We ran r²SCAN on BaCaTi2O6 (Pmm2) (+1.2% biaxial strain in the (100) plane) and found that its energy relative to the unstrained cell is 2.071 meV/atom and its mean in-plane stress, positive in tension is 2.213 GPa.

When BaTi2AlO6 (Cm) (+2% uniaxial strain along [001], other dimensions held) is calculated with r²SCAN (remark: doubtful), the energy relative to the unstrained cell is 4.668 meV/atom.